DFT results

CaPd2Al3 (P6/mmm); DFT (r2SCAN); calculated band-gap energy: 0.00 eV